crystal & symmetry & case & theory & calculated band gap [eV] \\
\hline
PtPdSi4 & P4/mmm, #123 & - & r2SCAN+SOC & 0.00 \\
BaSrIn & F-43m & - & rSCAN & 0.00 \\
Zr2MoAu & Fm-3m, #225 & +3% biaxial strain in the (001) plane, other dimensions held & LDA & 0.00 \\
MoRhP & P-62m & - & WC & 0.00 \\
ordered Ba4GeAs0.5P0.5 & I4/mmm, #139 & - & PBEsol+D3(BJ) & 0.00 \\
Al2TiO5 & Cmcm, #63 & on the lattice of Sc2TiO5 & GGA-PBEsol & 2.84 \\
ScTaO4 & I41md & - & SCAN0 & 5.83 \\
LuCuSi & P63/mmc, #194 & - & r²SCAN & 0.00 \\
Nb2Ta & C2/m, #12 & +1.5% uniaxial strain along [100] & HSE & 0.00 \\
zircon-type BiVO4 & - & - & GW (G0W0@PBE) & 4.12 \\
ordered Sc0.5Ga0.5N & Cm, #8 & +2% uniaxial strain along [010], other dimensions held & GGA-PBEsol & 1.67 \\
TiNb2Si2C5 & P3m1, #156 & on the lattice of ZrNb2Si2C5 & r²SCAN & 0.00 \\